Computed values

compound & case & functional & remark & result \\
\hline
amorphous In-Ga-Zn oxide (In:Ga:Zn = 1:3:6) & Zn atom (bonded to 5 O; 3.45 Å from the defect) at an O vacancy holding one H (charge -1; as H on metal; the missing O was bonded to 1 In, 1 Ga and 2 Zn; nearest metals Zn at 1.5 Å, Ga at 1.7 Å, Zn at 2.0 Å, In at 2.6 Å and Ga at 3.5 Å) & LAK on r²SCAN geometries & such values missed their lab check; a learned potential made the glass; metals trap two of the electrons, and in HSE06 such forms are almost never as stable as charge +1 & ⁶⁷Zn quadrupole coupling constant (C_Q) 13.4 MHz \\
GaEt3 adsorbed on bare monoclinic HfO2(001) & not dissociated, surface concentration 0.95E14 cm-2 & RPBE-D3//r²SCAN+rVV10 & not checked against measurements; the surface is metastable, as it has a lower form & adsorption energy E$_{ads}$ (negative = exothermic) -1.37 eV \\